According to r²SCAN, Li2CaCoO4 (space group I-42m) has a volume per atom of 10.8 Å³ per atom.